Computed values

[DFT (r2SCAN)] RbLaCu2P2 (space group P-3m1): energy of formation = -0.82 eV per atom
[DFT (r2SCAN)] AgNbS3 (space group Cmcm): reflectance (450 nm) = 41 %, reflectance (550 nm) = 39 %, reflectance (633 nm) = 38 %, reflectance (650 nm) = 38 %
[DFT (r2SCAN)] RbKPtC2 (space group P3m1): electron mass (in the ab plane) = 0.88 m_e, electron mass (along c) = 0.14 m_e
[DFT (r2SCAN)] Bi2Cu(SeO3)4 (space group P21/c): distance to the next valence band of its spin = 0.30 eV
[DFT (r2SCAN)] ScTiAu4Ga2 (space group P4/mmm): calculated band gap = 0.00 eV
[r2SCAN+rVV10] La8SnBi4Te3 (space group R-3m): electrons per atom (filled shells, La 5d) = 2.0, electrons per atom (filled shells, La 4f) = 0.2, band centre from the Fermi level (filled shells, La 4f) = -1.80 eV, electrons per atom (filled shells, Sn 5s) = 1.4, band centre from the Fermi level (filled shells, Sn 5s) = -6.84 eV, electrons per atom (filled shells, Sn 5p) = 3.1
[DFT (r2SCAN)] WRu4Ga3 (space group R-3m): states at Fermi level with spin-orbit coupling = 0.31 per eV per atom
[DFT (r2SCAN)] PdRhO3 (space group Cmmm): field gradient Vzz (Rh) = 12.8 ×10²¹ V/m², field gradient's asymmetry (Rh) = 0.21
[DFT (r2SCAN)] cubic NiP2 (space group Pa-3): mean Bader basin volume (Ni) = 10.4 Å³, mean Bader basin volume (P) = 14.9 Å³
[DFT (r2SCAN)] V7Fe (space group I4/mmm): plasma frequency = 4.68 eV, rms Fermi velocity = 3.21 ×10⁵ m/s, resistivity times mean free path = 7.51 ×10⁻¹⁶ Ω m², lowest plasma frequency = 3.27 eV, highest plasma frequency = 5.24 eV, resistivity times mean free path along best axis = 5.95 ×10⁻¹⁶ Ω m²
[r2SCAN+rVV10] BaCaRh2Ge2 (space group P4mm) (remark: metallic, and in good metals electrons carry most of the heat): electronic thermal conductivity by Wiedemann Franz at 300 K (r2SCAN) = 17 W/(m K), bulk over shear modulus = 1.34, longitudinal sound speed = 3.59 km/s, transverse sound speed = 2.19 km/s, mean sound speed = 2.42 km/s, Debye temperature = 250 K, minimum lattice thermal conductivity = 0.54 W/(m K)
[DFT (r2SCAN)] Mg2Ni3Ge2 (space group Pmma): nearest neighbours (Ni–Ge) = 2.33 Å, nearest neighbours (Mg–Ni) = 2.54 Å